Simulation summary

According to r²SCAN, the (100) surface plane of BaIr2GaSn (P4/nmm, No. 129) (4.4 Å thick) (remark: doubtful) has a density of states within about 0.2 eV of the Fermi level of 0.427 states/eV per atom. At the r²SCAN level, Ca2LaZn2Ga2 (R-3m) shows a density of states within about 0.2 eV of the Fermi level of 0.442 states/eV per atom.